Calculated properties

the gas-phase reaction Si(SiH3)Cl3 → Si(SiH3)Cl2 + Cl | a collision-limit estimate on PBE0-D3(BJ) (remark: not checked against measurements) | upper limit of log10 k∞ (k∞ in s⁻¹) at 200 °C: -30.6 | upper limit of log10 k∞ (k∞ in s⁻¹) at 300 °C: -22.2 | upper limit of log10 k∞ (k∞ in s⁻¹) at 400 °C: -16.3